Simulation summary

Calculations on the (100) surface of Pt7Ag4 (space group C2/m) (8.9 Å film) with HISS yield an electron work function of 4.65 eV.
With HSEsol, we obtain for the (110) surface of HfTa4Ir5 (space group P4/mmm) (8.1 Å film) an electron work function of 4.55 eV.
With optPBE-vdW, we obtain for the (11-20) surface of Pd2Ga2Al (space group P-3m1) (8.4 Å film) an electron work function of 4.81 eV.
Calculations on the (11-20) surface of InSbSe2 (space group R-3m) (14.6 Å film) with TASK (remark: doubtful) yield an electron work function of 3.74 eV.
Calculations on Pd3InSn (100) (space group C2/m, no. 12) (4.9 Å film) with r²SCAN yield an electron work function of 4.57 eV.
Calculations on IrGe2 (110) (space group Fm-3m, no. 225) (16.7 Å film) with r2SCAN+SOC yield an electron work function of 4.76 eV.
Calculations on the (11-20) surface of RuPt (space group P-6m2) (6.9 Å film) with r²SCAN yield an electron work function of 5.01 eV.
With r²SCAN, we obtain for Nb2PtGa3 (10-10) (space group P63/mmc, no. 194) (8.9 Å film) an electron work function of 4.17 eV.
Calculations on ScPt2In (110) (space group Fm-3m, no. 225) (4.6 Å film) with GGA-PBEsol (remark: doubtful) yield an electron work function of 4.00 eV.
Calculations on the (001) surface of Ta2NbMo8 (space group C2/m) (13.7 Å film) with r²SCAN yield an electron work function of 3.71 eV.
Calculations on TiV6Mn2 (100) (space group C2/m, no. 12) (17.6 Å film) with GGA-PBEsol yield an electron work function of 4.21 eV.
Calculations on Ir2AuSi2 (101) (space group I4/mmm, no. 139) (10.4 Å film) with BEEF-vdW yield an electron work function of 4.79 eV.
Calculations on a slab model of the (100) surface of FePt8 (about 8 Å thick ({110} on the underlying cubic axes), with Pd for the outermost Pt) with r²SCAN yield an electron work function of 4.55 eV.
Calculations on Ag3Br2Cl2 (110) (space group P-1, no. 2) (9.2 Å film) with GGA-PBEsol yield an electron work function of 6.14 eV.
Calculations on Ag4Zn2Ga5 (001) (space group C2/m, no. 12) (12.6 Å film) with BEEF-vdW yield an electron work function of 4.52 eV.
With HSE, we obtain for the (10-10) surface of HgBi2 (space group P-3m1) (15.6 Å film) an electron work function of 4.21 eV.
Calculations on ScZr8 (001) (space group I4/mmm, no. 139) (8.8 Å film) with r²SCAN yield an electron work function of 3.76 eV.
With rev-vdW-DF2, we obtain for CoNi2Al4 (0001) (space group R-3m, no. 166) (12.9 Å film) an electron work function of 4.44 eV.
When PtSi (Pnma) is measured, the work function is 5.4 eV (approximate mid-value of reported values). With DFT-LDA, we obtain for the (001) surface of orthorhombic PtSi (space group Pnma) (5.9 Å film) an electron work function of 4.89 eV.
Calculations on Y5P4S (110) (space group I4/m, no. 87) (12.5 Å film) with TASK yield an electron work function of 2.68 eV.
With GGA-PBEsol, we obtain for Ti2W2CN (100) (space group I-4m2, no. 119) (8.4 Å film) an electron work function of 4.02 eV.
With r2SCAN+SOC, we obtain for a freestanding sheet of LuHCl an electron work function of 3.05 eV.
Calculations on a slab model of the (110) surface of Ba2MgAu (about 8 Å thick (on the ordered crystal's own axes)) with r²SCAN yield an electron work function of 2.37 eV.
With GGA-PBEsol, we obtain for Pd2GeSi (100) (space group P21, no. 4) (9.8 Å film) an electron work function of 4.58 eV.